[r2SCAN] Sr5Ga2F16 (Ccce, No. 68): average Bader charge of Sr = 1.74 e, average Bader charge of Ga = 2.20 e, average Bader charge of F = -0.82 e
[r2SCAN shifted to the HSE06 gap] CaAlO(BO3) (Ccc2, No. 37): direct absorption onset at α = 1 μm⁻¹ = 7.00 eV, calculated excess of the optical onset over the energy gap = 0.41 eV, direct absorption onset at α = 10 μm⁻¹ = 8.24 eV, direct absorption coefficient at 589 nm = 0.00 per μm, ideal solar conversion efficiency of a 0.5 micron thick PV cell without phonon-assisted absorption = 0.0 %
[HSE06] Pu2C2Cl (C2/c, No. 15): calculated Eg = 0.0 eV
[r2SCAN] Co7Pt (Fm-3m, No. 225): dNN(Co–Co) = 2.54 angstrom, Co–Pt nearest-neighbor distance = 2.54 angstrom
[HSE06] HgAsP (P-1): calculated fundamental gap including spin–orbit effects = 0.00 eV
[r2SCAN+rVV10] C6H14Ge3N2O6 (P21212): main component Vzz of the EFG tensor at N = -5.94 ×10²¹ V/m², asymmetry parameter of the electric field gradient at N = 0.52, magnitude of e²qQ/h at the N site = 2.93 MHz, frequency of the uppermost N NQR line = 2.58 MHz
[r2SCAN] Li2NpN2 (P-3m1, No. 164): total magnetic moment per atom = 0.0 μB/atom
[r2SCAN] Y4Rh2Pd (R-3m, No. 166): formation enthalpy = -0.8 eV per atom